DFT results

| Formula | Space group | Functional | Remark | Energy of mixing from Ca2Ga2O5 and Ca2Al2O5 in the Ima2 structure [meV/atom] |
|---|---|---|---|---|
| monoclinic Ga3AlCa4O10 | C2, no. 5 | N12 | doubtful: it includes the strain energy of another functional's geometry | -5.202 |